First-principles data

When Bi substituting for Sb (site 4 of 4) in Ga5AlAs2Sb4 in Pmm2 (1 in 8) is calculated with BEEF-vdW, the ΔE$_{sub}$ is 0.5 eV.
We ran PBEsol+DMFT on iron(II) selenate in Pmn2$_1$ (remark: not the ground state) and found that its highest long-lived on-site d-electron moment in the paramagnetic (PM) phase is 3.877 μB and its largest instantaneous d-shell moment m$_{inst}$ is 3.894 μB.
We ran r2SCAN on InAlSb$_2$ in P$\bar{4}$m2 and found that its cell volume per atom is 32 Å³ per atom.
We ran SOGGA on WIr$_2$In in P4/mmm and found that its electronic density of states near the Fermi level (within about 0.4 eV) is 0.468 states/eV per atom.
When a Zr$_4$NO(110) slab in I4$_1$md (10.7 Å slab) is calculated with r2SCAN (remark: doubtful: it includes the strain energy of another functional's geometry), the surface energy is 2.4 J m-2.
We ran r2SCAN+D3(BJ) on neutral tellurium on the sulfur site (site 3 of 3) in In$_2$Ga$_2$S$_3$Te in P3m1 (32-atom host supercell) and found that its mean outward relaxation of the nearest neighbours around the defect is 0.115 Å and its greatest distance moved by any host atom is 0.117 Å.
When a MgHgZn$_2$Te$_4$(11$\bar{2}$0) slab in P3m1 (8.8 Å slab) is calculated with PBEsol, the electron affinity is 3.7 eV.
When yttrium on the calcium site in BaCaS$_2$ in P6$_3$/mmc (site fraction 1/8) is calculated with HSE06 (remark: doubtful: it includes the strain energy of another functional's geometry), the ΔE$_{sub}$ is 0.3 eV.
We ran r2SCAN+SOC on antimony on the germanium site (site 3 of 5) in Ge$_5$Si$_2$C in Pm (site fraction 1/20) and found that its electronic density of states near the Fermi level (within about 0.4 eV) is 0.102 states/eV per atom.
When a SrRuIrGa$_2$(100) slab in I$\bar{4}$m2 (10.6 Å slab) is calculated with HSE06, the electronic density of states near the Fermi level (within about 0.2 eV) is 0.409 states/eV per atom.
We ran HSE06 on a neutral Cd vacancy (site 1 of 2) in Cd2Zn5Te7 in R3m (42-atom cell, from the pure elements) (remark: doubtful: it includes the strain energy of another functional's geometry) and found that its ΔE$_f$ is 3.0 eV.
We ran HSE06 on bismuth on the silicon site in titanite-type CaAlSiO$_4$F (site fraction 1/4) and found that its lattice parameter a is 6.662 Å, its b-axis lattice constant is 8.631 Å, its cell parameter along the c axis is 7.229 Å, its average distance from the impurity site to the 4 nearest atoms is 2.048 Å and its lattice volume change on a per-atom basis is 7.201 %.